tetragonal Ba2O6TaTi (No. 123) (biaxially strained by +2.4% in the (100) plane) was studied in MACE-MPA-0 (machine-learned potential), where its volume equals 14.3 Å³/atom.
Within LDA, monoclinic IrMn3Mo3Pt (No. 6) (biaxially strained by +1.5% in the (001) plane) is found to have a longest distance from Mo to its first shell of neighbours of 2.942 Å and a strain normal to the (001) plane of -1.296 %.
rhombohedral BaPb3 (No. 166) (+0.75% shear deformation between [0001] and [11-20]) was studied in PET-MAD-S 1.6 (machine-learned potential), where its energy relative to the unstrained cell equals 0.091 meV/atom and its shear stress equals 0.113 GPa.
hexagonal CsO9W3 (No. 191) was studied in LDA, where its density of states within about 0.4 eV of the Fermi level equals 0.127 states/eV per atom.